* NH₂/NH-terminated amorphous Si₃N₄ (4.3 NH₂/nm², 4.3 NH/nm²), reaction [C5H9O2]* + Ru(EtCp)2 → EtCp* + [C5H9O2]Ru(EtCp) (Ru(EtCp)2 = bis(ethylcyclopentadienyl)ruthenium) at a full inhibitor layer of pivalic acid (bound by tBuCOOH + NH2* → C5H9O2* + NH3; 3.4 per nm²), less one molecule per cell,, 1.16 nm² supercell, gas pressure 10 Pa: transition-state theory on ωB97M-V//r2SCAN+rVV10 (remark: not checked against measurements; from a constrained structure, not a true saddle; its edge-sharing tetrahedra may be unusually reactive; one patch of a glass that a learned potential made; the slab has a lower form; with estimated vibrations) base-10 logarithm of the unimolecular rate constant from the adsorbed state in s⁻¹ at 250 °C -48.5
* a-SiO₂ with an OH site density of 4.1 sites/nm², reaction O-[C4H12NSi]* + HfCp2Me2 → O-Hf(C5H5)2Me* + [C4H12NSi]Me (HfCp2Me2 = bis(cyclopentadienyl)dimethylhafnium) at a full inhibitor layer of bis(dimethylamino)dimethylsilane (bound by SiMe2(NMe2)2 + H* → SiC4H12N* + C2H7N; 2.1 per nm²), 1.45 nm² supercell, gas pressure 10 Pa: transition-state theory on ωB97M-V//r2SCAN+rVV10 (remark: not checked against measurements; a higher saddle may lie on the way; from a constrained structure, not a true saddle; one patch of a glass that a learned potential made; the slab has a lower form; with estimated vibrations) base-10 logarithm of the unimolecular rate constant from the adsorbed state in s⁻¹ at 250 °C -15.3